## NbOI2-type monolayer of NbOI2 in its polar form, doped by two symmetric gates, carriers at 300 K, atoms held fixed
PBEsol with spin-orbit coupling results
remark: not checked against measurements; rough if the carriers fill a light pocket
EF relative to the VBM (ps = 10×10¹³ cm⁻²): -119 meV
EF relative to the VBM (ps = 3×10¹³ cm⁻²): -33 meV
EF relative to the VBM (ps = 1×10¹³ cm⁻²): 10 meV
μ − E_CBM at an areal electron density of 1×10¹³ cm⁻²: 63 meV
μ − E_CBM at an areal electron density of 3×10¹³ cm⁻²: 126 meV

## SnS-type monolayer of SnS in its polar form, doped by two symmetric gates, carriers at 300 K, atoms held fixed
DFT-PBEsol results
remark: not checked against measurements; rough if the carriers fill a light pocket
EF relative to the VBM (ps = 10×10¹³ cm⁻²): -249 meV
EF relative to the VBM (ps = 3×10¹³ cm⁻²): -144 meV
EF relative to the VBM (ps = 1×10¹³ cm⁻²): -57 meV
μ − E_CBM at an areal electron density of 1×10¹³ cm⁻²: 38 meV
μ − E_CBM at an areal electron density of 3×10¹³ cm⁻²: 66 meV

## CuInP2S6-type monolayer of CuInP2S6 in its polar form, the polar form is taken with its dipole pointing up, doped by two symmetric gates, carriers at 300 K, atoms held fixed
DFT (LDA) results
remark: not checked against measurements; rough if the carriers fill a light pocket
EF relative to the VBM (ps = 10×10¹³ cm⁻²): -97 meV
EF relative to the VBM (ps = 3×10¹³ cm⁻²): -42 meV
EF relative to the VBM (ps = 1×10¹³ cm⁻²): -2 meV
μ − E_CBM at an areal electron density of 1×10¹³ cm⁻²: 84 meV
μ − E_CBM at an areal electron density of 3×10¹³ cm⁻²: 226 meV